DD-PBE0 on HSE06 geometries predicts that a substitutional indium impurity at the tin site (InSn) in rutile tin dioxide (P42/mnm) (charge 0, spin 1/2, about Cs symmetry, nucleus: In with 6 O at 2.09 to 2.29 Å, part of the defect, 2.29 Å from the atom with the most spin) (remark: the isotropic part lacks core polarization) has an isotropic part of the ¹¹⁵In hyperfine interaction of -42.1 MHz and an anisotropic ¹¹⁵In hyperfine interaction constant b (A∥ = a + 2b) of -1.57 MHz.
rev-vdW-DF2//r2SCAN+rVV10 gives AlEt3 adsorbed on GaN(0001), with NH2 on three in four of the top Ga atoms and NH3 on the rest (0.95 intact molecules per nm²) (remark: not checked against measurements; the slab has an unscreened polarization field; counts from the monomer, though the vapour can be largely dimers) a binding energy to the surface (negative if bound) of -0.95 eV.
ωB97X-D3(BJ) gives the gas-phase ligand exchange VCl4 + SiH3N(CH3)2 → V(N(CH3)2)Cl3 + SiH3Cl a ΔS‡(298 K, 1 bar) relative to separated reactants on the doublet surface of -195.7 J/(mol K) and a zero-point energy correction to the activation enthalpy from separated reactants (doublet pathway) of 8.5 kJ/mol.
r2SCAN+rVV10 predicts that polar orthorhombic (Pca21) Hf0.5Zr0.5O2 with Sr on 3.12% of the cation sites and compensating vacancies on 1.56% of the O sites (clamped to the polar phase's (111) plane at -1% biaxial strain, in its own lowest orientation, one quasi-random Zr16Hf15SrO63 cell) has an ECN of O of 3.4 and an average bond length of O of 2.130 angstrom.